Computed values

Compound, Space group, Case, Functional, Remark, me* [mₑ], measured
Sr3In3Ge2TaO14, P321, -, DFT (LDA), -, 0.39, -
HgAgSI, Pmma, -, DFT-r2SCAN, -, 0.27, -
SrTa2O6 (strontium tantalum oxide), C2/m, biaxially strained by +0.5% in the (100) plane, DFT-PBEsol, -, 1.11, -
ZnPdC4N4, P42/mcm, under an applied pressure of 3 GPa, MS2, -, 1.45, -
Ge6H22N2O6P2, P21/c, -, rVV10, -, 0.89, -
C2H7N3O2, P-1, at 4 GPa, r2SCAN+D4, -, 2.81, -
C4H3N3, Pc, "uniaxial [001] strain of +4.5%, laterally clamped", N12, doubtful, 4.47, -
B8 BaO, -, biaxially strained by -2% in the (10-10) plane, HLE16, -, 0.69, "unstrained BaO (phase not stated): electron mass 0.59 m_e (600 K, Hall mobility)"
alpha-cristobalite GeO2, -, -0.8% axial strain in the [110] direction, DFT-r2SCAN, -, 0.44, -
Mg2YSbO6, R3, -, DFT-PBEsol, -, 0.42, -
MgHgZn3Te5 (magnesium mercury zinc telluride), Imm2, -, v2-sregTM, -, 0.10, -
Rb2KAg3Sb2 (rubidium potassium silver antimonide), R-3m, biaxially strained by +2% in the (10-10) plane, DFT-r2SCAN, -, 0.35, -
K2Cs4SbP, P-6m2, "uniaxial [0001] strain of +2%, laterally clamped", DFT-HSE06, -, 0.19, -
15R-ZnS, R3m, biaxially strained by +3% in the (0001) plane, DFT-PBEsol, -, 0.16, unstrained ZnS (phase not stated): electron mass 0.28 m_e (300 K)
C6H14F2N2O10Sn2, P-1, at 2 GPa, DFT-HSE06, doubtful, 1.80, -
C8H6Te2, P21/c, -, optB88-vdW, doubtful, 2.46, -
Al4In2As3P3, P3m1, biaxially strained by +1.5% in the (0001) plane, DFT-r2SCAN, -, 0.37, -
LiLuO2 (lithium lutetium oxide), I41/amd, biaxially strained by +0.75% in the (110) plane, DFT-r2SCAN, -, 0.44, -
ilmenite-type TiZnO3, -, +0.5% axial strain in the [0001] direction, DFT-HSE06, -, 2.69, -
SrLi6F8, R-3, -, DFT-PBEsol, -, 0.69, -
defect chalcopyrite In2HgSe4, -, -, DFT-PBEsol, -, 0.07, -
Sn2H2Cl4, P21/c, -, rMS-RPBEl, doubtful, 1.76, -
FrK2NbO4 (francium potassium niobium oxide), I-42m, -, SCAN, -, 0.52, -
Ag3TlZrS4 (silver thallium zirconium sulfide), P-43m, biaxially strained by -1% in the (001) plane, DFT-r2SCAN, -, 0.66, -